{"formula": "Y5N", "sg": "R-3m", "case": "-2.25% uniaxial strain along [1-100]", "xc": "r²SCAN", "lattice parameter a [Å]": 3.487, "c [Å]": 44.83, "ρ_calc [g/cm³]": 4.765, "mean nearest-neighbour (NN) spacing [Å]": 2.943, "minimum first-shell coordination distance d_min of Y [Å]": 2.400, "maximum distance from Y to its first-shell neighbors [Å]": 3.791}